Computed values

Q: What does r²SCAN give for the (100) surface of YCoSi (P4/nmm) (5.9 Å film)?
A: The density of states within about 0.2 eV of the Fermi level is 0.858 states/eV per atom.